Computed values

Ag2SiTe3 (#36) by LDA -> mean electron mass 0.07 electron masses
RbNa2AsCl6 (#148) by LAK (remark: doubtful) -> mean electron mass 1.36 electron masses
Ba3SrNi2H8 (Amm2) by r²SCAN -> mean electron mass 0.55 electron masses
Ag2Ga2SeTe3 (#5) by mBJ -> mean electron mass 0.14 electron masses
InGa2Te2Se (#8), freestanding sheet, 2L by r²SCAN+D3(BJ) -> mean electron mass 0.27 electron masses
Mg4Si3GeP2As6 (P1) by r²SCAN -> mean electron mass 0.35 electron masses
Zn5SSe4 (#82) by AK13 -> mean electron mass 0.22 electron masses
NaAgF2 (C2/m) by GGA-PBEsol -> mean electron mass 0.93 electron masses
MoGaO3 (#15) by HISS (remark: not the ground state) -> mean electron mass 0.43 electron masses
Li3Lu3SeS5 (Cm) by r²SCAN (remark: doubtful) -> mean electron mass 0.44 electron masses
Sr2AsCl (R-3m) by GGA-PBEsol -> mean electron mass 0.43 electron masses
Ga2SeS (R3m), sheet, 2 layers by LDA -> mean electron mass 0.40 electron masses
Re2SeTe3 (#2) by r²SCAN+D3(BJ) (remark: doubtful: two programs disagree under rVV10) -> mean electron mass 1.26 electron masses
Ga5P2As2Sb (#5) by r²SCAN -> mean electron mass 0.07 electron masses
K5AuO2Te (#123) by r²SCAN -> mean electron mass 0.91 electron masses
Sb2OS2 (#36) by r²SCAN -> mean electron mass 0.28 electron masses
Ba3Sr2CaO6 (C2) by r²SCAN (remark: doubtful) -> mean electron mass 0.54 electron masses
SnSe (#11), freestanding sheet, 2L by r²SCAN+rVV10 (remark: doubtful: the cells may differ in a second way, such as a distortion that only some of them made, so their differences needn't come from the stated change) -> mean electron mass 0.18 electron masses
Rb3KZn2SnPb (#6) by GGA-PBEsol -> mean electron mass 0.32 electron masses
Pb5S2I6 (#12), freestanding sheet, 2L by HSE -> mean electron mass 0.37 electron masses
H4AlInCl10 (#1) by LDA -> mean electron mass 1.27 electron masses
Cu2ZnSiS2Te2 (#42) by r²SCAN -> mean electron mass 0.30 electron masses
Sr2Na4Se3S (#8) by GGA-PBEsol -> mean electron mass 0.23 electron masses
ZnTa2N4 (Fd-3m) by r²SCAN -> mean electron mass 0.22 electron masses
CsLiMoO4 (#173) by r²SCAN (remark: doubtful) -> mean electron mass 5.62 electron masses
Mg3HgTe2Se2 (#35) by WC -> mean electron mass 0.13 electron masses
SrCuO6I (#149) by HISS -> mean electron mass 2.45 electron masses
Zn4Te3Se (I4mm) by TASK -> mean electron mass 0.28 electron masses
Bi2Ti2O7 (#12) by r²SCAN+D3(BJ) (remark: doubtful: it relaxed to a cell whose proportions differ from the given one's by over 8%) -> mean electron mass 0.93 electron masses
Sr4CaTe5 (I4/mmm) by LDA (remark: doubtful) -> mean electron mass 0.31 electron masses
W2Mo3S2Se8 (Cm), sheet, 2 layers by r²SCAN+D3(BJ)-ATM -> mean electron mass 0.49 electron masses
SnTeS4 (#31), freestanding sheet, 1-layer by TASK (remark: doubtful) -> mean electron mass 0.48 electron masses